DFT results

We ran r²SCAN on Gd3YAl4O12 (Pm) and found that its Al 3p orbital occupancy per atom is 0.7, its aluminum 3p band centre (filled states only, valence band top at zero) is -3.73 eV, its O 2p orbital occupancy per atom is 5.0 and its oxygen 2p band centre (filled states only, valence band top at zero) is -2.09 eV.

We ran r²SCAN on B3AsO6 (C2/c) and found that its volume per atom is 10.2 Å3/atom.

When Pd2AcBaP2 (P-3m1) is calculated with r²SCAN, the Ba 5p orbital occupancy per atom is 6.0, the Ba 5p-band center vs. E_F (occupied states) is -13.40 eV, the Ac 6d orbital occupancy per atom is 2.0, the Ac 5f orbital occupancy per atom is 0.5, the Ac 5f-band center vs. E_F (occupied states) is -2.90 eV and the Pd 4d orbital occupancy per atom is 9.3.

When CeTlCsBr6 (P-31c) is calculated with r2SCAN+rVV10, the energy above the convex hull is 74 meV per atom, the atomization energy per atom is 3.46 eV per atom, the calculated density is 4.15 g/cc and the formation energy E_f calculated with spin–orbit coupling (SOC) is -1.624 eV per atom.

We ran r²SCAN on Co3W (Pmmn) and found that its N(E_F) including spin-orbit coupling is 0.68 per eV per atom and its E_coh with spin-orbit coupling is 5.26 eV per atom.

When recoil-free γ-ray resonance absorption by tin-119 in Sn2Cu2Ca (C2/m) is calculated with r²SCAN, the isomer shift (IS) at the Sn site relative to CaSnO3 or SnO2 is 1.92 mm/s, the quadrupolar splitting for Sn is 1.77 mm/s, the EFG tensor eigenvalue V_zz for Sn is -19.3 ×10²¹ V/m² and the asymmetry parameter of the electric field gradient at Sn is 0.84.

When ZnPd2Ni (I4/mmm) is calculated with r²SCAN, the nearest-neighbour Ni–Pd distance is 2.61 Å and the nearest-neighbour Pd–Zn distance is 2.61 Å.

We ran r2SCAN+U on Pd4Cu3AgO12 (Im-3) and found that its calculated band-gap energy is 0.00 eV.

We ran r²SCAN on Mg2Sr (Fd-3m) and found that its volume-normalized absorption cross section of a small nanosphere in water (400–700 nm) is 36 μm²/μm³ and its volume-normalized absorption cross section of a small nanosphere in water (700–1350 nm) is 3.0 μm²/μm³.

When Cs2TlCd2Br7 (I4/mmm) is calculated with r2SCAN+rVV10, the EFG tensor eigenvalue V_zz for Cs is -1.49 ×10²¹ V/m², the asymmetry parameter of the electric field gradient at Cs is 0.00, the size of the Cs NMR quadrupolar coupling C_Q is 0.124 MHz, the frequency of the uppermost Cs NQR line is 0.027 MHz, the EFG tensor eigenvalue V_zz for Tl is 0.063 ×10²¹ V/m² and the asymmetry parameter of the electric field gradient at Tl is 0.00.

We ran r2SCAN+U on V2CrO6 (P42/mnm) and found that its calculated width of the forbidden gap in the insulating spin sub-band is 2.14 eV.

When WFeCa2O6 (P1) is calculated with r2SCAN+U, the net magnetization is 0.00 μ_B/atom.

We ran r2SCAN+rVV10 on C14H11GdN2O11 (P-1) and found that its net magnetization is 0.00 μ_B/atom.

We ran r²SCAN on GaMnIr2 (P4/mmm) and found that its absolute value of the spin moment μ_S at the Mn site (SOC included) is 3.73 Bohr magnetons.

When Mn2Rb3Br8 (R-3m) is calculated with r2SCAN+U+rVV10, the manganese 3d density of states at the Fermi energy per eV per manganese atom is 0.69 and the bromine 4p density of states at the Fermi energy per eV per bromine atom is 0.76.

We ran r2SCAN+rVV10 on PbGeTe2 (R-3m) and found that its electron effective mass in the ab plane is 0.21 m₀ and its electron mass parallel to the c-axis is 0.059 m₀.

We ran r2SCAN shifted to the HSE06 gap on Ca3Se2O6Cl2 (C2) and found that its refractive index n for 589 nm light polarised at 9° to the c axis is 1.74, its refractive index along the b axis at 589 nm is 1.84 and its refractive index at 589 nm nearly parallel to a* is 1.86.

We ran r²SCAN on Sn6Mn6Sc (P6/mmm) and found that its EFG tensor eigenvalue V_zz for Sc is -0.45 ×10²¹ V/m², its asymmetry parameter of the electric field gradient at Sc is 0.53, its size of the Sc NMR quadrupolar coupling C_Q is 2.39 MHz, its frequency of the uppermost Sc NQR line is 0.496 MHz, its EFG tensor eigenvalue V_zz for Mn is -4.35 ×10²¹ V/m² and its asymmetry parameter of the electric field gradient at Mn is 0.59.

We ran r²SCAN on Ga3Cu2Zr2 (Cmcm) and found that its ω_p is 2.84 eV, its RMS Fermi velocity is 4.58 ×10⁵ m/s, its λ × ρ_0 is 29.8 ×10⁻¹⁶ Ω m², its ω_p,min is 2.12 eV, its maximum plasma frequency is 3.62 eV and its best-axis ρλ is 19.0 ×10⁻¹⁶ Ω m².

When Ru6UP4 (P-6m2) is calculated with r²SCAN, the P 3p orbital occupancy per atom is 3.3 and the P 3p-band center vs. E_F (occupied states) is -5.29 eV.

When Ti3Mn3S8 (R-3m) is calculated with r²SCAN, the elastic constant C11 is 126 GPa, the elastic constant C12 is 54.0 GPa, the elastic constant C13 is 53.9 GPa, the elastic constant C33 is 133 GPa, the elastic constant C44 is 22.1 GPa and the elastic constant C14 is 7.2 GPa.

When Ni3CuO6 (Cmmm) is calculated with r2SCAN+U, the calculated width of the forbidden gap in the insulating spin sub-band is 0.34 eV.

When KCd2AtO6 (R3) is calculated with r²SCAN, the volume per atom is 15.2 Å3/atom.

When MnTi6Ge2 (P-62m) is calculated with r²SCAN, the average spin moment per Mn atom including induced moments is 2.84 Bohr magnetons.